crystal; space group; case; method; result
ordered Sn₀.₁₂₅Ge₀.₂₅Si₀.₆₂₅; Pmm2, No. 25; (100) plane strained biaxially by -2.4%; LDA; "energy relative to the unstrained structure 13.46 meV atom⁻¹; mean in-plane stress σ_∥ (positive = tensile) -4.037 GPa"
Cs2Ga2As2O; C2/m; +4.5% shear strain between [100] and [010]; LDA; "energy relative to the unstrained structure 4.149 meV atom⁻¹; shear component of the stress tensor 1.177 GPa"
fcc Pt; -; ε_[111] = +2%, uniaxial; MEAM (force field); "energy relative to the unstrained structure 3.771 meV atom⁻¹; uniaxial tensile stress (negative in compression) 3.950 GPa"
CsKRb2Li4Te4; I4mm; +1.5% biaxial strain in the (001) plane, other dimensions held; GGA-PBEsol; "energy relative to the unstrained structure 1.965 meV atom⁻¹; mean in-plane stress σ_∥ (positive = tensile) 0.645 GPa"
greenockite (CdS); -; (0001) plane strained biaxially by +1.5%; PET-MAD-S 1.6+D3(BJ) (machine-learned potential); "energy relative to the unstrained structure 3.060 meV atom⁻¹; mean in-plane stress σ_∥ (positive = tensile) 1.306 GPa"
La2InGa3Al4; Amm2; -0.8% uniaxial strain along [001]; SevenNet-l3i5 (machine-learned potential); "energy relative to the unstrained structure 0.229 meV atom⁻¹; uniaxial tensile stress (negative in compression) -0.425 GPa"
wurtzite CdSe; P6₃mc, No. 186; +1.6% (112̄0) biaxial strain, out-of-plane dimension fixed; GGA-PBEsol; "energy relative to the unstrained structure 4.311 meV atom⁻¹; mean in-plane stress σ_∥ (positive = tensile) 1.734 GPa"
Hg₂Zn₃CdS₅Se; Cm, No. 8; (001) plane strained biaxially by +1.2%; Stillinger-Weber (force field); "energy relative to the unstrained structure 2.479 meV atom⁻¹; mean in-plane stress σ_∥ (positive = tensile) 1.448 GPa"
B₄PAsSb₂; I4̄2m, No. 121; (001) plane strained biaxially by -1.5%; GGA-PBEsol; "energy relative to the unstrained structure 5.835 meV atom⁻¹; mean in-plane stress σ_∥ (positive = tensile) -4.234 GPa"
ordered Ga₀.₇₅Al₀.₂₅As₀.₅Sb₀.₅; Pmm2, No. 25; (100) plane strained biaxially by -0.8%; LDA; "energy relative to the unstrained structure 1.462 meV atom⁻¹; mean in-plane stress σ_∥ (positive = tensile) -1.103 GPa"
B₂NP; I4̄2d, No. 122; ε_[100] = +1%, uniaxial; r²SCAN; "energy relative to the unstrained structure 1.187 meV atom⁻¹; uniaxial tensile stress (negative in compression) 4.701 GPa"
ordered In₀.₂₅Al₀.₇₅As₀.₂₅Sb₀.₇₅; Cm, No. 8; (001) plane strained biaxially by +2%; GGA-PBEsol; "energy relative to the unstrained structure 6.418 meV atom⁻¹; mean in-plane stress σ_∥ (positive = tensile) 1.761 GPa"
anatase TiO₂; I4₁/amd, No. 141; ε_[100] = -0.75%, uniaxial; Buckingham (force field); "energy relative to the unstrained structure 0.807 meV atom⁻¹; uniaxial tensile stress (negative in compression) -3.058 GPa"
Li3NbO4; I4/mmm; +1.5% biaxial strain in the (110) plane, other dimensions held; GGA-PBEsol; "energy relative to the unstrained structure 3.260 meV atom⁻¹; mean in-plane stress σ_∥ (positive = tensile) 3.805 GPa"
ordered Hg₀.₆Zn₀.₄Te; I4̄m2, No. 119; ε_[001] = +2.4%, uniaxial; BEEF-vdW; "energy relative to the unstrained structure 1.526 meV atom⁻¹; uniaxial tensile stress (negative in compression) 0.605 GPa"
Sr₂AsCl; R3̄m, No. 166; +3% (0001) biaxial strain, out-of-plane dimension fixed; r²SCAN; "energy relative to the unstrained structure 14.27 meV atom⁻¹; mean in-plane stress σ_∥ (positive = tensile) 2.292 GPa"
anti-ReO3 Cu₃N; -; (110) plane strained biaxially by +0.8%; MACE-MPA-0 (machine-learned potential); "energy relative to the unstrained structure 0.795 meV atom⁻¹; mean in-plane stress σ_∥ (positive = tensile) 1.149 GPa"
wolframite InTaO4; P2/c; +0.5% biaxial strain in the (001) plane; vdW-DF3-opt1; "energy relative to the unstrained structure 0.397 meV atom⁻¹; mean in-plane stress σ_∥ (positive = tensile) 1.418 GPa"
Na2Bi2O2SSe; P4mm; +1.5% uniaxial strain along [001]; OFR2; "energy relative to the unstrained structure 0.780 meV atom⁻¹; uniaxial tensile stress (negative in compression) 1.147 GPa"
ordered Ta₀.₂₅Nb₀.₇₅As₀.₅P₀.₅; Cm, No. 8; (001) plane strained biaxially by -1.2%; GGA-PBEsol; "energy relative to the unstrained structure 4.256 meV atom⁻¹; mean in-plane stress σ_∥ (positive = tensile) -3.693 GPa"
AlIn₂BAs₄; Amm2, No. 38; (001) plane strained biaxially by +1.5%; MACE-MPA-0+D3(BJ) (machine-learned potential); "energy relative to the unstrained structure 2.342 meV atom⁻¹; mean in-plane stress σ_∥ (positive = tensile) 1.096 GPa"
InAl2P2As; I-4m2; -3.6% uniaxial strain along [110], other dimensions held; r²SCAN; "energy relative to the unstrained structure 11.15 meV atom⁻¹; uniaxial tensile stress (negative in compression) -4.356 GPa"
α-quartz SiO₂; -; (0001) plane strained biaxially by -2%; GGA-PBEsol; "energy relative to the unstrained structure 2.673 meV atom⁻¹; mean in-plane stress σ_∥ (positive = tensile) -1.723 GPa"
In₂ScYN₄; R3̄m, No. 166; ε_[0001] = -0.8%, uniaxial; MACE-MPA-0 (machine-learned potential); "energy relative to the unstrained structure 0.479 meV atom⁻¹; uniaxial tensile stress (negative in compression) -1.464 GPa"
Pb₄CGe₃; P4̄m2, No. 115; (001) plane strained biaxially by +3%; MACE-MPA-0 (machine-learned potential); "energy relative to the unstrained structure 7.116 meV atom⁻¹; mean in-plane stress σ_∥ (positive = tensile) 1.271 GPa"
MgGeN2; I-42d; -2.4% biaxial strain in the (110) plane; r²SCAN; "energy relative to the unstrained structure 13.32 meV atom⁻¹; mean in-plane stress σ_∥ (positive = tensile) -7.355 GPa"
Ag₂ScNaCl₆; R3, No. 146; (0001) plane strained biaxially by +1.5%; PET-OMAD-S (machine-learned potential); "energy relative to the unstrained structure 1.489 meV atom⁻¹; mean in-plane stress σ_∥ (positive = tensile) 0.667 GPa"
γ-WO₃; -; -3% [100] uniaxial strain, lateral dimensions fixed; r²SCAN; "energy relative to the unstrained structure 1.583 meV atom⁻¹; uniaxial tensile stress (negative in compression) -2.675 GPa"
AuK₃CsCl₃; Pm3̄m, No. 221; (111) plane strained biaxially by -1.5%; r²SCAN; "energy relative to the unstrained structure 1.005 meV atom⁻¹; mean in-plane stress σ_∥ (positive = tensile) -0.298 GPa"
CaMg2Bi2; P-3m1; +0.75% biaxial strain in the (0001) plane; r²SCAN; "energy relative to the unstrained structure 0.920 meV atom⁻¹; mean in-plane stress σ_∥ (positive = tensile) 0.664 GPa"
IrSbP; P2₁/c, No. 14; +3% (001) biaxial strain, out-of-plane dimension fixed; SevenNet-0 (machine-learned potential); "energy relative to the unstrained structure 28.95 meV atom⁻¹; mean in-plane stress σ_∥ (positive = tensile) 7.366 GPa"
Zn₂CdBe₂S₅; R3m, No. 160; (112̄0) plane strained biaxially by +2%; GGA-PBEsol; "energy relative to the unstrained structure 6.884 meV atom⁻¹; mean in-plane stress σ_∥ (positive = tensile) 2.996 GPa"